Calculated properties

Compound, System, Functional, Remark, Result
clean h-La2O3(0001) surface, "ordered monolayer of the alcohol C10H5F17O (R-OH → RO* + H*, R = 1H,1H,2H,2H-perfluorodecyl, H* on a surface anion), 2.49 × 10¹⁴ molecules/cm², 1 per cell", r2SCAN+rVV10 on rev-vdW-DF2 geometries, this kind of calculation missed its lab check; such changes were mostly too negative; includes a rearrangement of the surface, "change in work function on coating (the step in the vacuum level, with no band bending) -1.05 eV"
bare Rh(111), "ordered monolayer of the thiol C11H24S (R-SH → RS* + ½ H2, R = undecyl), 4.02 molecules per nm², 1 per cell", rev-vdW-DF2, this kind of calculation missed its lab check; such changes were mostly too negative, change in work function on coating -1.60 eV
bare ZrN(100) surface, "ordered monolayer of the thiol C12H26S (R-SH → RS* + ½ H2, R = dodecyl), 3.18 × 10¹⁴ molecules/cm², 1 per cell", rev-vdW-DF2, this kind of calculation missed its lab check; such changes were mostly too negative, change in work function on coating 0.81 eV
bare NiAl(110), "ordered monolayer of the thiol C6H6S (R-SH → RS* + ½ H2, R = phenyl), 4.33 molecules per nm², 2 per cell", BEEF-vdW on rev-vdW-DF2 geometries, this kind of calculation missed its lab check; such changes were mostly too negative, change in work function on coating -1.46 eV
bare Al(111), "ordered monolayer of the thiol C6H5F9S (R-SH → RS* + ½ H2, R = 1H,1H,2H,2H-perfluorohexyl), 3.63 molecules per nm², 1 per cell", rev-vdW-DF2, this kind of calculation missed its lab check; such changes were mostly too negative; a thicker slab binds a little more weakly, change in work function on coating 0.81 eV
unmodified silver (111), "ordered monolayer of the alcohol C12H26O (R-OH → RO* + ½ H2, R = dodecyl), 3.97 × 10¹⁴ molecules/cm², 2 per cell", BEEF-vdW on rev-vdW-DF2 geometries, this kind of calculation missed its lab check; such changes were mostly too negative, change in work function on coating -0.67 eV
bare β-Ga2O3(010), "ordered monolayer of the alcohol C4H10O (R-OH → RO* + H*, R = butyl, H* on a surface anion), 4.37 × 10¹⁴ molecules/cm², 3 per cell", r2SCAN+rVV10 on rev-vdW-DF2 geometries, this kind of calculation missed its lab check; such changes were mostly too negative; includes a rearrangement of the surface, "change in work function on coating (the step in the vacuum level, with no band bending) -1.23 eV"
uncovered (10-10) surface of hexagonal wurtzite-type ZnO, "ordered monolayer of the amine C8H19N (R-NH2 → RNH2*, R = octyl), 4.47 × 10¹⁴ molecules/cm², 3 per cell", rev-vdW-DF2, this kind of calculation missed its lab check; such changes were mostly too negative, "change in work function on coating (the step in the vacuum level, with no band bending) -2.60 eV"
unmodified tantalum (110), "ordered monolayer of the alkyne C8H6 (R-C≡CH → RCC* + ½ H2, R = phenyl), 5.21 × 10¹⁴ molecules/cm², 2 per cell", BEEF-vdW on rev-vdW-DF2 geometries, this kind of calculation missed its lab check; such changes were mostly too negative, change in work function on coating -0.74 eV
bare Ti(0001), "ordered monolayer of the thiol C6H6S (R-SH → RS* + ½ H2, R = phenyl), 4.49 molecules per nm², 2 per cell", optB88-vdW on rev-vdW-DF2 geometries, "this kind of calculation missed its lab check; r2SCAN+rVV10's magnetism here may be an artefact; such changes were mostly too negative; noisy by about 0.05 eV; a ring has leant over, and binds through its carbons; without spin, though the layer may be magnetic", change in work function on coating -1.67 eV
unmodified platinum (111), "ordered monolayer of the alkyne C14H26 (R-C≡CH → RCC* + ½ H2, R = dodecyl), 4.28 × 10¹⁴ molecules/cm², 2 per cell", r2SCAN+rVV10 on rev-vdW-DF2 geometries, this kind of calculation missed its lab check; such changes were mostly too negative, change in work function on coating -2.50 eV
hexagonal 4H-SiC(0001) with one OH per top-layer Si, "ordered monolayer of the aminosilane C10H17NSi (O-H* + R-SiMe2(NMe2) → O-SiMe2R* + HNMe2, R = phenyl), 3.05 × 10¹⁴ molecules/cm², 2 per cell", optB88-vdW on rev-vdW-DF2 geometries, "this kind of calculation missed its lab check; on the hexagonally stacked one of this polytype's two terraces; such changes were mostly too negative; the uncoated slab has two close forms, which differ in work function", "change in work function on coating (the step in the vacuum level, with no band bending) -0.35 eV"